Computed values

| compound | case | theory | remark | transition-state electronic energy relative to the separated reactants (singlet path) [kJ/mol] |
|---|---|---|---|---|
| gas-phase ligand exchange Pt(CH3)2(cod) + Al(N(CH3)2)3 → Pt(N(CH3)2)(CH3)(cod) + Al(N(CH3)2)2(CH3) | cod: 1,5-cyclooctadiene | PBE0-D3(BJ) on a saddle from the learned potential OrbMol-v2 | not checked against measurements; DFT didn't confirm this saddle | -4.7 |